Simulation summary

Tl2PuSnS4 (P2/m); r²SCAN+rVV10; Drude plasma frequency 0.47 eV; rms Fermi velocity ⟨v_F²⟩^(1/2) 1.23 ×10⁵ m/s; product of resistivity and mean free path 398 ×10⁻¹⁶ Ω m²; ωp,min 0.38 eV; largest principal plasma frequency 0.52 eV; ρλ product along the best axis 349 ×10⁻¹⁶ Ω m²
Sc3Zr2In4 intermetallic (C2/m); r2SCAN; Drude plasma frequency 1.82 eV; rms Fermi velocity ⟨v_F²⟩^(1/2) 2.30 ×10⁵ m/s; product of resistivity and mean free path 37.7 ×10⁻¹⁶ Ω m²; ωp,min 1.41 eV; largest principal plasma frequency 2.42 eV; ρλ product along the best axis 22.8 ×10⁻¹⁶ Ω m²
SrPtIn intermetallic (P21/m); r2SCAN; Drude plasma frequency 2.96 eV; rms Fermi velocity ⟨v_F²⟩^(1/2) 3.86 ×10⁵ m/s; product of resistivity and mean free path 23.6 ×10⁻¹⁶ Ω m²; ωp,min 2.42 eV; largest principal plasma frequency 3.76 eV; ρλ product along the best axis 14.6 ×10⁻¹⁶ Ω m²
barium lanthanum copper oxide (Ba2LaCu4O8) (Cmmm); r2SCAN; Drude plasma frequency 2.20 eV; rms Fermi velocity ⟨v_F²⟩^(1/2) 4.22 ×10⁵ m/s; product of resistivity and mean free path 45.4 ×10⁻¹⁶ Ω m²; ωp,min 0.46 eV; largest principal plasma frequency 3.72 eV; ρλ product along the best axis 16.5 ×10⁻¹⁶ Ω m²
CrRh4CuIn2 intermetallic (P4/mmm); r2SCAN; Drude plasma frequency 2.72 eV; rms Fermi velocity ⟨v_F²⟩^(1/2) 2.90 ×10⁵ m/s; product of resistivity and mean free path 21.7 ×10⁻¹⁶ Ω m²; ωp,min 2.71 eV; largest principal plasma frequency 2.73 eV; ρλ product along the best axis 19.9 ×10⁻¹⁶ Ω m²
Pt (R-3m); r2SCAN; Drude plasma frequency 7.55 eV; rms Fermi velocity ⟨v_F²⟩^(1/2) 4.51 ×10⁵ m/s; product of resistivity and mean free path 4.38 ×10⁻¹⁶ Ω m²; ωp,min 6.28 eV; largest principal plasma frequency 8.11 eV; ρλ product along the best axis 3.77 ×10⁻¹⁶ Ω m² [experiment: Pt (Fm-3m): plasma energy = 6.6 eV (300 K, infrared Drude fit)]
BaAgZn2 intermetallic (R3m); r2SCAN; Drude plasma frequency 5.03 eV; rms Fermi velocity ⟨v_F²⟩^(1/2) 7.04 ×10⁵ m/s; product of resistivity and mean free path 15.5 ×10⁻¹⁶ Ω m²; ωp,min 2.61 eV; largest principal plasma frequency 5.88 eV; ρλ product along the best axis 11.9 ×10⁻¹⁶ Ω m²
Pt6CuGa2 intermetallic (P42/mnm); r2SCAN; Drude plasma frequency 3.96 eV; rms Fermi velocity ⟨v_F²⟩^(1/2) 3.70 ×10⁵ m/s; product of resistivity and mean free path 13.7 ×10⁻¹⁶ Ω m²; ωp,min 3.85 eV; largest principal plasma frequency 4.01 eV; ρλ product along the best axis 13.3 ×10⁻¹⁶ Ω m²
cerium magnesium germanide (Ce6Mg23Ge) (Fm-3m); r2SCAN; Drude plasma frequency 2.03 eV; rms Fermi velocity ⟨v_F²⟩^(1/2) 2.37 ×10⁵ m/s; product of resistivity and mean free path 32.1 ×10⁻¹⁶ Ω m²; degree of spin polarization of the current 5 %
Fe4AgAl5 intermetallic (P4/mmm); r2SCAN; Drude plasma frequency 3.42 eV; rms Fermi velocity ⟨v_F²⟩^(1/2) 3.78 ×10⁵ m/s; product of resistivity and mean free path 17.2 ×10⁻¹⁶ Ω m²; ωp,min 1.88 eV; largest principal plasma frequency 3.97 eV; ρλ product along the best axis 12.9 ×10⁻¹⁶ Ω m²
Y3Cu2Au intermetallic (P4/mmm); r2SCAN; Drude plasma frequency 4.96 eV; rms Fermi velocity ⟨v_F²⟩^(1/2) 6.13 ×10⁵ m/s; product of resistivity and mean free path 12.5 ×10⁻¹⁶ Ω m²; ωp,min 4.62 eV; largest principal plasma frequency 5.13 eV; ρλ product along the best axis 11.5 ×10⁻¹⁶ Ω m²
Ra2CeIrO6 (Fm-3m); r2SCAN; Drude plasma frequency 1.84 eV; rms Fermi velocity ⟨v_F²⟩^(1/2) 2.27 ×10⁵ m/s; product of resistivity and mean free path 34.0 ×10⁻¹⁶ Ω m²; degree of spin polarization of the current -100 %
bismuth platinum selenide (BiPtSe) (P3m1); r2SCAN; Drude plasma frequency 5.59 eV; rms Fermi velocity ⟨v_F²⟩^(1/2) 7.53 ×10⁵ m/s; product of resistivity and mean free path 12.9 ×10⁻¹⁶ Ω m²; ωp,min 4.55 eV; largest principal plasma frequency 6.05 eV; ρλ product along the best axis 11.1 ×10⁻¹⁶ Ω m²
Y2IrZn intermetallic (Amm2); r2SCAN; Drude plasma frequency 3.35 eV; rms Fermi velocity ⟨v_F²⟩^(1/2) 3.88 ×10⁵ m/s; product of resistivity and mean free path 19.3 ×10⁻¹⁶ Ω m²; ωp,min 2.87 eV; largest principal plasma frequency 3.63 eV; ρλ product along the best axis 15.7 ×10⁻¹⁶ Ω m²
Eu4N2HBr (R-3m); r2SCAN; Drude plasma frequency 0.98 eV; rms Fermi velocity ⟨v_F²⟩^(1/2) 0.96 ×10⁵ m/s; product of resistivity and mean free path 67.5 ×10⁻¹⁶ Ω m²; ωp,min 0.38 eV; largest principal plasma frequency 1.18 eV; ρλ product along the best axis 50.8 ×10⁻¹⁶ Ω m²
scandium tin nitride (Sc7Sn3N2) (Cmmm); r2SCAN; Drude plasma frequency 2.67 eV; rms Fermi velocity ⟨v_F²⟩^(1/2) 2.95 ×10⁵ m/s; product of resistivity and mean free path 21.4 ×10⁻¹⁶ Ω m²; ωp,min 2.25 eV; largest principal plasma frequency 2.99 eV; ρλ product along the best axis 17.0 ×10⁻¹⁶ Ω m²
Na3Mn2ZrSe6 (C2/m); r2SCAN; Drude plasma frequency 1.10 eV; rms Fermi velocity ⟨v_F²⟩^(1/2) 2.09 ×10⁵ m/s; product of resistivity and mean free path 90.0 ×10⁻¹⁶ Ω m²; ωp,min 0.65 eV; largest principal plasma frequency 1.49 eV; ρλ product along the best axis 53.5 ×10⁻¹⁶ Ω m²
manganese palladium antimonide (MnPd7Sb2) (I4/mmm); r2SCAN; Drude plasma frequency 4.86 eV; rms Fermi velocity ⟨v_F²⟩^(1/2) 7.24 ×10⁵ m/s; product of resistivity and mean free path 16.6 ×10⁻¹⁶ Ω m²; ωp,min 4.60 eV; largest principal plasma frequency 5.34 eV; ρλ product along the best axis 14.6 ×10⁻¹⁶ Ω m²
MnFeZn intermetallic (I4mm); r2SCAN; Drude plasma frequency 5.79 eV; rms Fermi velocity ⟨v_F²⟩^(1/2) 6.34 ×10⁵ m/s; product of resistivity and mean free path 11.4 ×10⁻¹⁶ Ω m²; ωp,min 5.67 eV; largest principal plasma frequency 5.85 eV; ρλ product along the best axis 10.3 ×10⁻¹⁶ Ω m²
SmPdZn intermetallic (P-62m); r2SCAN; Drude plasma frequency 3.73 eV; rms Fermi velocity ⟨v_F²⟩^(1/2) 4.00 ×10⁵ m/s; product of resistivity and mean free path 15.5 ×10⁻¹⁶ Ω m²; ωp,min 3.20 eV; largest principal plasma frequency 4.60 eV; ρλ product along the best axis 10.5 ×10⁻¹⁶ Ω m²
TiCoNiGe (I-4m2); r2SCAN; Drude plasma frequency 3.12 eV; rms Fermi velocity ⟨v_F²⟩^(1/2) 3.41 ×10⁵ m/s; product of resistivity and mean free path 19.5 ×10⁻¹⁶ Ω m²; ωp,min 2.65 eV; largest principal plasma frequency 3.89 eV; ρλ product along the best axis 10.9 ×10⁻¹⁶ Ω m²
Y3Au2Ga3 intermetallic (Cmcm); r2SCAN; Drude plasma frequency 3.14 eV; rms Fermi velocity ⟨v_F²⟩^(1/2) 4.36 ×10⁵ m/s; product of resistivity and mean free path 23.1 ×10⁻¹⁶ Ω m²; ωp,min 2.23 eV; largest principal plasma frequency 4.06 eV; ρλ product along the best axis 13.8 ×10⁻¹⁶ Ω m²
bismuth aluminum tantalum oxide (BiAlTaO6) (P312); r2SCAN; Drude plasma frequency 2.55 eV; rms Fermi velocity ⟨v_F²⟩^(1/2) 3.00 ×10⁵ m/s; product of resistivity and mean free path 24.8 ×10⁻¹⁶ Ω m²; ωp,min 2.38 eV; largest principal plasma frequency 2.86 eV; ρλ product along the best axis 19.7 ×10⁻¹⁶ Ω m²
Sc6As2PS3 (C2/m); r2SCAN; Drude plasma frequency 4.41 eV; rms Fermi velocity ⟨v_F²⟩^(1/2) 6.17 ×10⁵ m/s; product of resistivity and mean free path 16.3 ×10⁻¹⁶ Ω m²; ωp,min 4.06 eV; largest principal plasma frequency 4.76 eV; ρλ product along the best axis 14.4 ×10⁻¹⁶ Ω m²
ZrMnNi intermetallic (Imma); r2SCAN; Drude plasma frequency 3.38 eV; rms Fermi velocity ⟨v_F²⟩^(1/2) 2.98 ×10⁵ m/s; product of resistivity and mean free path 14.6 ×10⁻¹⁶ Ω m²; ωp,min 3.22 eV; largest principal plasma frequency 3.58 eV; ρλ product along the best axis 13.0 ×10⁻¹⁶ Ω m²
yttrium aluminum nitride (Y6Al2N) (Fm-3m); r2SCAN; Drude plasma frequency 2.67 eV; rms Fermi velocity ⟨v_F²⟩^(1/2) 2.79 ×10⁵ m/s; product of resistivity and mean free path 20.7 ×10⁻¹⁶ Ω m²
SiSe (C2); r²SCAN+rVV10; Drude plasma frequency 0.49 eV; rms Fermi velocity ⟨v_F²⟩^(1/2) 2.85 ×10⁵ m/s; product of resistivity and mean free path 618 ×10⁻¹⁶ Ω m²; ωp,min 0.27 eV; largest principal plasma frequency 0.59 eV; ρλ product along the best axis 425 ×10⁻¹⁶ Ω m²
zirconium nickel antimonide (ZrNiSb) (P-6m2); r2SCAN; Drude plasma frequency 3.92 eV; rms Fermi velocity ⟨v_F²⟩^(1/2) 3.79 ×10⁵ m/s; product of resistivity and mean free path 12.9 ×10⁻¹⁶ Ω m²; ωp,min 3.71 eV; largest principal plasma frequency 4.32 eV; ρλ product along the best axis 9.90 ×10⁻¹⁶ Ω m²
terbium iridium silicide (TbIrSi) (Pnma); r2SCAN; Drude plasma frequency 2.81 eV; rms Fermi velocity ⟨v_F²⟩^(1/2) 3.95 ×10⁵ m/s; product of resistivity and mean free path 25.9 ×10⁻¹⁶ Ω m²; ωp,min 2.43 eV; largest principal plasma frequency 3.21 eV; ρλ product along the best axis 19.5 ×10⁻¹⁶ Ω m²
anti-ThCr2Si2-type Ce2BiO2; r2SCAN; Drude plasma frequency 3.30 eV; rms Fermi velocity ⟨v_F²⟩^(1/2) 2.98 ×10⁵ m/s; product of resistivity and mean free path 21.9 ×10⁻¹⁶ Ω m²; ωp,min 0.92 eV; largest principal plasma frequency 3.98 eV; ρλ product along the best axis 16.2 ×10⁻¹⁶ Ω m²
Ti2Mo2Rh intermetallic (I4/mmm); r2SCAN; Drude plasma frequency 3.82 eV; rms Fermi velocity ⟨v_F²⟩^(1/2) 4.67 ×10⁵ m/s; product of resistivity and mean free path 17.9 ×10⁻¹⁶ Ω m²; ωp,min 2.33 eV; largest principal plasma frequency 4.38 eV; ρλ product along the best axis 13.4 ×10⁻¹⁶ Ω m²
PuAgSn intermetallic (P63/mmc); r2SCAN; Drude plasma frequency 3.58 eV; rms Fermi velocity ⟨v_F²⟩^(1/2) 3.15 ×10⁵ m/s; product of resistivity and mean free path 18.2 ×10⁻¹⁶ Ω m²; ωp,min 2.25 eV; largest principal plasma frequency 5.32 eV; ρλ product along the best axis 9.41 ×10⁻¹⁶ Ω m²